First-principles data

## Ta₂NbWS₈ (P3m1, No. 156), neutral Nb-site vacancy (V_Nb), 48-atom supercell
r2SCAN+SOC results
density of states N(E) averaged over approximately EF ± 0.4 eV: 0.440 states/eV per atom

## Cs₃RbK₂Bi₂ (P3m1, No. 156), neutral K-site vacancy (V_K) (9-fold site), 32-atom supercell
DFT (PBEsol) results
density of states N(E) averaged over approximately EF ± 0.4 eV: 1.055 states/eV per atom

## YScAgCu (P4mm), Pd substituting for Cu, 1 in 8
r2SCAN+SOC results
density of states N(E) averaged over approximately EF ± 0.4 eV: 0.715 states/eV per atom

## Ir₂Ni₃Cu₃Al₈ (P4mm, No. 99), Ag-on-Cu substitution (Ag_Cu) (next to 8 Al, 1 Cu and 5 Ir), substituted fraction x = 1/6
r2SCAN+SOC results
density of states N(E) averaged over approximately EF ± 0.4 eV: 0.332 states/eV per atom

## Zr₂N₂Te (Cmcm, No. 63)
r2SCAN meta-GGA results
density of states N(E) averaged over approximately EF ± 0.4 eV: 0.094 states/eV per atom

## Ru3Rh2CoAl6 (C2/m), Ag substituting for Ru (site 1 of 2), 1 in 6
HSE06 hybrid DFT results
density of states N(E) averaged over approximately EF ± 0.4 eV: 0.168 states/eV per atom

## Ti₂GeN (P6₃/mmc, No. 194)
r2SCAN meta-GGA results
density of states N(E) averaged over approximately EF ± 0.4 eV: 0.505 states/eV per atom

## MgTi₂O₄ (I4₁/amd, No. 141)
HSE06 hybrid DFT results
density of states N(E) averaged over approximately EF ± 0.4 eV: 0.313 states/eV per atom

## Ti₅Mo₃N₄ (Pmm2, No. 25)
r2SCAN meta-GGA results
density of states N(E) averaged over approximately EF ± 0.4 eV: 0.609 states/eV per atom

## Hf2BC3 (Imm2)
DFT (PBEsol) results
density of states N(E) averaged over approximately EF ± 0.4 eV: 0.292 states/eV per atom

## Sr₂Pt₄Ga₃Sn (P4̄m2, No. 115), Pb-on-Sn substitution (Pb_Sn), substituted fraction x = 1/4
HSEsol results
density of states N(E) averaged over approximately EF ± 0.4 eV: 0.401 states/eV per atom

## Ca2Ag3AlSn4 (P-4m2)
r2SCAN meta-GGA results
density of states N(E) averaged over approximately EF ± 0.4 eV: 0.207 states/eV per atom

## NiCu₇ (P2/m, No. 10)
N12 results
density of states N(E) averaged over approximately EF ± 0.4 eV: 0.401 states/eV per atom

## GeSbTe₃ (P2₁/m, No. 11)
MS-B86bl results
density of states N(E) averaged over approximately EF ± 0.4 eV: 0.498 states/eV per atom

## Fe₆CoGe (P4/mmm, No. 123), Al-on-Co substitution (Al_Co), substituted fraction x = 1/4
DFT (PBEsol) results
density of states N(E) averaged over approximately EF ± 0.4 eV: 0.888 states/eV per atom
spin polarization P close to the Fermi level: -17.45 %
total spin moment ms of the cell: 55.01 μ_B
highest spin magnetic moment among all atomic sites: 2.437 μ_B

## VFe₄Ga₃ (I4/mmm, No. 139), neutral antisite Ga on the Fe sublattice (Ga_Fe), 32-atom supercell
r2SCAN meta-GGA results
remark: doubtful: it relaxed to a cell whose proportions differ from the given one's by over 8%
density of states N(E) averaged over approximately EF ± 0.4 eV: 0.662 states/eV per atom
spin polarization P close to the Fermi level: -45.88 %
total spin moment ms of the cell: 26.91 μ_B
highest spin magnetic moment among all atomic sites: 2.524 μ_B

## CrPt₃ (I4/mmm, No. 139), Co-on-Pt substitution (Co_Pt) (site 1 of 2), substituted fraction x = 1/24
HSE03 results
density of states N(E) averaged over approximately EF ± 0.4 eV: 0.740 states/eV per atom
spin polarization P close to the Fermi level: 2.13 %
total spin moment ms of the cell: 3.49 μ_B
highest spin magnetic moment among all atomic sites: 3.502 μ_B

## MgCuSb (Cmc21), neutral Li interstitial, 24-atom cell
rVV10 results
density of states N(E) averaged over approximately EF ± 0.4 eV: 0.217 states/eV per atom

## HfTiIr₂Co₂Zn₂ (P4̄m2, No. 115), neutral Zn-site vacancy (V_Zn) (site 1 of 2), 32-atom supercell
r2SCAN+SOC results
remark: doubtful: the average over energy may be far from the value at the Fermi level itself, and can even change the other way
density of states N(E) averaged over approximately EF ± 0.4 eV: 0.371 states/eV per atom

## IrAl₃ (P6₃/mmc, No. 194)
HSE06 hybrid DFT results
density of states N(E) averaged over approximately EF ± 0.4 eV: 0.174 states/eV per atom

## D022 NbPd3 (I4/mmm), Na substituting for Pd (site 1 of 2), 1 in 27
HSE06 hybrid DFT results
density of states N(E) averaged over approximately EF ± 0.4 eV: 0.370 states/eV per atom

## V₈Mo₄Cr (C2/m, No. 12)
r2SCAN+rVV10 results
density of states N(E) averaged over approximately EF ± 0.4 eV: 1.023 states/eV per atom

## enargite-type Cu₃SbS₄, Sn-on-Cu substitution (Sn_Cu) (site 2 of 2), substituted fraction x = 1/12
DFT-LDA results
density of states N(E) averaged over approximately EF ± 0.4 eV: 0.399 states/eV per atom

## La2PtPdP2 (P-6m2), neutral H interstitial, 24-atom cell
HSE06 hybrid DFT results
density of states N(E) averaged over approximately EF ± 0.4 eV: 0.183 states/eV per atom